Calculated properties

Compound, Space group, Case, Functional, Seebeck coefficient with 10²⁰ holes per cm³ at 900 K from the bands alone [μV/K], Conductivity mass with 10²⁰ holes per cm³ at 900 K [mₑ], Complexity factor with 10²⁰ holes per cm³ at 900 K, Peak power factor with holes at 900 K for 10 fs [μW/(cm K²)], Peak power factor with holes at 900 K for 10 fs along the best axis [μW/(cm K²)], Ratio of the best axis's peak power factor with holes at 900 K to the worst axis's at that doping
tetragonal Ga4SnSb2Te, I-42m, "temperature: 900, bands: hse06, doping: 20", "Boltzmann transport at a constant relaxation time (r²SCAN's bands fitted to HSE06's, with spin-orbit coupling)", 190, 0.41, 1.9, 33.3, 34.6, 1.1